{"formula": "clean Ru(0001)", "case": "reaction Mo(NtBu)2(NMe2)2 → C12H29MoN4* + H* (by C-H scission; Mo(NtBu)2(NMe2)2 = bis(tert-butylimido)bis(dimethylamido)molybdenum), 1.57 nm² cell", "xc": "r2SCAN+rVV10", "net Bader charge of the reacting C atom at the TS [e]": -0.17, "net Bader charge of the reacting H atom at the TS [e]": -0.04}
{"formula": "bare Mo(110)", "case": "reaction Mo(CO)6 → Mo(CO)5* + CO* at a full inhibitor layer of methanesulfonic acid (bound by MeSO3H → CH3SO3* + ½ H2; 5.9 per nm²), less one molecule per cell,, 1.54 nm² cell", "xc": "r2SCAN+rVV10", "remark": "an unconfirmed saddle; the reference layer relaxed to a lower form", "net Bader charge of the reacting C atom at the TS [e]": 1.17}
{"formula": "clean W(110)", "case": "reaction Mo(PhEt)2 → C16H19Mo* + H* (by C-H scission; Mo(PhEt)2 = bis(ethylbenzene)molybdenum) at a full inhibitor layer of butylphosphonic acid (bound by BuPO3H2 → PC4H10O3* + ½ H2; 5.4 per nm²), less one molecule per cell,, 1.48 nm² cell", "xc": "r2SCAN+rVV10", "remark": "an unconfirmed saddle; the reference layer relaxed to a lower form", "net Bader charge of the reacting C atom at the TS [e]": -0.23, "net Bader charge of the reacting H atom at the TS [e]": -0.23}